{"compound": "CH2FCH2 + H channel of gas-phase C2H5F dissociation", "system": "parent molecule: fluoroethane", "method": "B2GP-PLYP-D3(BJ)//ωB97X-D3(BJ)", "remark": "not checked against measurements", "bond dissociation energy at 0 K [eV]": 4.27}
{"compound": "a shorted capacitor of tetragonal (P4mm) PbTiO3 (001) between Pt(001) electrodes", "system": "17 cation planes thick, ending in PbO, fcc Pt strained to fit the film, abrupt single-domain model, with Sr in place of all the outermost cations at its top interface, polarized away from the top interface", "method": "PBEsol on r2SCAN+rVV10 geometries", "remark": "the same calculation in HSE06 missed its lab check", "electron barrier (interface that the polarization points away from) [eV]": 1.33, "electron barrier (interface that the polarization points toward) [eV]": 0.72, "hole barrier (interface that the polarization points away from) [eV]": 0.35, "hole barrier (interface that the polarization points toward) [eV]": 0.96}